Simulation summary

When a neutral vacancy on the sulfur sublattice (site 2 of 3) in orthorhombic barium zinc sulfide Ba2ZnS3 [Pnma, orthorhombic] (48 atoms per supercell) is calculated with DFT-r2SCAN, the average outward relaxation of the first-neighbor shell around the defect is -0.095 Å and the largest atomic shift in the host crystal is 0.116 Å.
When a neutral vacancy on the tin sublattice (site 2 of 3) in tetragonal intermetallic Sr2Ir3AgSn4 [P-4m2, tetragonal] (30 atoms per supercell) is calculated with DFT-r2SCAN, the average outward relaxation of the first-neighbor shell around the defect is 0.077 Å and the largest atomic shift in the host crystal is 0.126 Å.
When a neutral selenium-on-tungsten antisite (site 1 of 3) in orthorhombic ReW3S4Se4 [Pmm2, orthorhombic] (24 atoms per supercell) is calculated with r2SCAN+rVV10, the average outward relaxation of the first-neighbor shell around the defect is 0.179 Å and the largest atomic shift in the host crystal is 0.463 Å.
When a neutral In vacancy (site 2 of 3) in In3Ga5P6As2 [R3m] (48-atom cell) is calculated with DFT-r2SCAN, the average outward relaxation of the first-neighbor shell around the defect is -0.238 Å and the largest atomic shift in the host crystal is 0.343 Å.
We ran DFT-r2SCAN on a neutral tin-on-palladium antisite (site 2 of 3) in tetragonal intermetallic Ca2Pd4Ga3Sn [P-4m2, tetragonal] (30 atoms per supercell) and found that its average outward relaxation of the first-neighbor shell around the defect is 0.179 Å and its largest atomic shift in the host crystal is 0.208 Å.
When a neutral Si vacancy (site 4 of 6) in Ge3Si6C [Imm2] (50-atom cell) is calculated with DFT-r2SCAN, the average outward relaxation of the first-neighbor shell around the defect is -0.356 Å and the largest atomic shift in the host crystal is 0.485 Å.
When a neutral cobalt-on-nickel antisite in tetragonal intermetallic Co2PtNi [P4/mmm, tetragonal] (32 atoms per supercell) is calculated with DFT-r2SCAN, the average outward relaxation of the first-neighbor shell around the defect is -0.004 Å and the largest atomic shift in the host crystal is 0.020 Å.
We ran DFT-r2SCAN on a neutral vacancy on the molybdenum sublattice (site 3 of 3) in monoclinic tantalum tungsten molybdenum nitride TaW3Mo3N7 [Cm, monoclinic] (42 atoms per supercell) and found that its average outward relaxation of the first-neighbor shell around the defect is 0.031 Å and its largest atomic shift in the host crystal is 0.125 Å.
We ran DFT-r2SCAN on a neutral Ir vacancy (site 1 of 2) in Sc3IrO6 [R-3] (40-atom cell) and found that its average outward relaxation of the first-neighbor shell around the defect is 0.106 Å and its largest atomic shift in the host crystal is 0.160 Å.
When a neutral vacancy on the mercury sublattice (next to 4 S) in monoclinic Zn5Hg3S4Te4 [Pm, monoclinic] (32 atoms per supercell) is calculated with DFT-r2SCAN, the average outward relaxation of the first-neighbor shell around the defect is -0.133 Å and the largest atomic shift in the host crystal is 0.690 Å.
When a neutral In-on-Pd antisite in Zr2Pd2Ag2InAl [P-4m2] (32-atom cell) is calculated with DFT-r2SCAN (remark: doubtful: the result may have an error that comes from the set-up or the analysis), the average outward relaxation of the first-neighbor shell around the defect is 0.042 Å.
When a neutral vacancy on the arsenic sublattice in monoclinic Fr2GeAs2 [C2/c, monoclinic] (30 atoms per supercell) is calculated with DFT-PBEsol, the average outward relaxation of the first-neighbor shell around the defect is -0.092 Å and the largest atomic shift in the host crystal is 0.215 Å.